Calculations on an O atom (bonded to 3 Ga; 2.65 Å from the defect) (the 3rd highest in coupling of 3 such) at an O vacancy holding two H (charge +2; as one H on metal and a hydroxyl; the missing O was bonded to 3 Ga; nearest metals Ga at 1.8 Å, Ga at 1.9 Å, Ga at 2.4 Å, Ga at 3.1 Å and Ga at 3.5 Å) in amorphous Ga2O3 with r2SCAN meta-GGA (remark: such values missed their lab check; a learned potential made the glass) yield a ¹⁷O quadrupolar coupling constant C_Q of 3.68 MHz and an electric field gradient asymmetry parameter of 0.49.
Calculations on the gas-phase reaction Ge2H6 → GeH(GeH3) + H2 with ωB97M-V//PBE0-D3(BJ) in PySCF (remark: this method missed its lab check) yield an enthalpy of activation at 298 K (one step) of 194.2 kJ mol⁻¹.
With r2SCAN+rVV10, we obtain for cluster of 2 Ti atoms on Cu(100) (minimum-energy configuration found, non-reacted with the surface) (remark: this method missed its lab check) a per-atom dissociation energy of the supported cluster into isolated adatoms of 0.32 eV, an energy required to detach a single atom from the cluster onto the bare surface as an isolated adatom of 0.63 eV, an E_form per atom (vs. bulk metal) of 1.11 eV and a per-atom atomisation energy of the adsorbed cluster into gas-phase atoms, leaving the clean slab of 3.76 eV.
With r2SCAN on r2SCAN+rVV10 geometries, we obtain for a surface Ni atom (bonded to 4 Si, and to 2 C of the adsorbate; 0.2 Å above the adsorbate-free surface's top heavy atom) beside intact adsorbed acetylacetone (enol) on bare NiSi(010), in the setting Pnma, whose b is the shortest axis (coverage 0.89 per nm²) (remark: the thin slab distorts; the surface is metastable, as it has a lower form) a ground-state q_Bader(Ni) of -0.35 e and an atoms-in-molecules (AIM) charge on Ni with the core vacancy present and its charge counted of 0.00 e.
With a collision-limit estimate on ωB97M(2)//PBE0-D3(BJ), we obtain for the gas-phase reaction Ag(guan) → Ag + guan (guan: N,N'-diisopropyl-2-dimethylamidoguanidinato) (remark: not checked against measurements) an upper-limit estimate of log10(k∞ / s⁻¹) at T = 200 °C of -5.4, an upper-limit estimate of log10(k∞ / s⁻¹) at T = 300 °C of -1.5 and an upper-limit estimate of log10(k∞ / s⁻¹) at T = 400 °C of 1.2.
With HSE06 hybrid DFT, we obtain for NiSc [Pm-3m] (remark: not checked against measurements; this method has a lower state, which isn't used) a specific Sharvin conductance, (001) plane of 0.923 ×10¹⁵ S/m², a specific Sharvin conductance, (110) plane of 1.05 ×10¹⁵ S/m², a specific Sharvin conductance, (111) plane of 1.11 ×10¹⁵ S/m² and a ⟨G/A⟩ in the ballistic limit, averaged over all plane normals of 1.04 ×10¹⁵ S/m².
Calculations on interstitial Zn in h-boron nitride [P6_3/mmc] with DD-RSH-CAM (remark: a lower state may be missing; this method missed its lab check) yield a double donor level (+2/+1) above Ev of 3.30 eV, a double donor level (+2/+1) below Ec of 3.43 eV, a donor level (+1/0) above Ev of 3.88 eV, a donor level (+1/0) below Ec of 2.85 eV, an acceptor level (0/-1) above Ev of 6.05 eV and an acceptor level (0/-1) below Ec of 0.68 eV.
Calculations on a Zn atom (bonded to 4 O; to 5 O without the defect; 3.29 Å from the defect) at an O vacancy holding two H (charge 0; as two H on metals; the missing O was bonded to 1 In, 2 Ga and 1 Zn; nearest metals Zn at 1.9 Å, Ga at 2.0 Å, In at 2.2 Å, Ga at 3.0 Å and Ga at 3.2 Å) in a-InGaZnO (In:Ga:Zn = 1:2:1) with r2SCAN meta-GGA (remark: not checked against measurements; a learned potential made the glass; includes a lasting rearrangement of the glass; with the core hole its sign may differ) yield an initial-state zinc 1s core-electron binding energy minus its mean value in the film without defects of 0.03 eV and a Zn 1s binding energy shift in the initial-state approximation, relative to the same atom without the defect of 0.15 eV.
Calculations on dicarbonyl(cyclopentadienyl)(ethyl)ruthenium adsorbed on amorphous SiO2 with 4.1 OH/nm² (1.45 nm² surface unit cell, gas-phase pressure of 10 Pa) with transition-state theory on HSE06-D3(BJ)//r2SCAN+rVV10 (remark: not checked against measurements; one patch of a glass that a learned potential made; the slab has a lower form) yield a log10 of the equilibrium fractional coverage by the intact molecule at 250 °C, ignoring reactions of -5.0.
Calculations on Al 2-atom cluster supported on TiN(111) with a complete O layer occupying the next layer of N sites (unreacted adsorbed state) with DFT (PBEsol) (remark: the same calculation in r2SCAN+rVV10 missed its lab check; an idealized termination) yield an energy of the heaped or upright form less the flat-lying form of 1.30 eV.
Calculations on Cl on O's site in amorphous In-Ga oxide (In:Ga = 2:1) (at an O site originally bonded to Ga at 1.86 Å, Ga at 1.94 Å, In at 2.26 Å, Fermi level at the conduction band minimum, against ½Cl2 and ½O2) with HISS (remark: a learned potential made the glass; not checked against measurements; one site in one model) yield an E_f (q = +1) of 2.06 eV.
Calculations on the dissociation of adsorbed RuO2 into adsorbed RuO and adsorbed O on the Ru/Si-terminated (110) surface of CsCl-type RuSi with harmonic transition-state theory on rev-vdW-DF2 (remark: this method missed its lab check on barriers; the surface itself rearranges; the barrier may be too low, as DFT didn't follow the whole path; the barrier may be far too high, as the path may not begin at the reactant's lowest pose) yield a 200 °C forward rate constant, log10(k/s⁻¹) of -1.5, a 300 °C forward rate constant, log10(k/s⁻¹) of 1.1 and a 400 °C forward rate constant, log10(k/s⁻¹) of 2.9.